With DD-r²SCAN + one-dimensional multiphonon theory with HSE06 coupling, we obtain for the Sn-H pair (Sn_Ga–H_i) in alpha-gallium nitride (N↑ − N↓ equivalent to 1 μB at q = +1 and 0 μB at q = 0, higher-lying local minimum at q = 0) (remark: one charge is never the lowest (negative U); such values missed their lab check badly, and real capture can be far faster) a direct MPE hole capture cross section at 300 K (initial charge 0) of 7.6e-23 cm².